Simulation summary

A substitutional Cu impurity at the Ga site paired with a substitutional Si impurity at the As site (CuGa–SiAs) in GaAs was studied in DFT-HSE06 (remark: Cu_Ga–Si_As can rearrange into a lower defect; shallow levels aren't counted), where its highest stable charge state equals -1 e and its min. stable charge state equals -3 e.

Within DFT-HSE06, a substitutional Sc impurity at the Ga site paired with interstitial Ga (Sc_Ga–Ga_i) in GaN (remark: Sc_Ga–Ga_i(+1) has rearranged away from the named sites; the host may rearrange around Sc_Ga–Ga_i(0)) is found to have a metastable ε(+/0) − Ev of 3.17 eV and a metastable Ec − ε(+/0) of 0.02 eV.

A substitutional C impurity at the O site paired with an interstitial F atom (C_O–F_i) in monoclinic ZrO2 was studied in DFT-HSE06 (remark: C_O–F_i(0) can rearrange into a lower defect; the host may rearrange around C_O–F_i(0); C_O–F_i can rearrange into a lower defect; the host may rearrange around F_i(0); F_i can rearrange into a lower defect), where its complex binding energy for neutral defects (positive if bound) equals 3.59 eV.

Within DFT-r2SCAN, a disordered solid solution of GdGaxSc1−xO3 (x = 0.375) (Pnma, No. 62) is found to have a mean Ga–O NN distance of 2.01 Å and a mean Sc–O NN distance of 2.09 Å.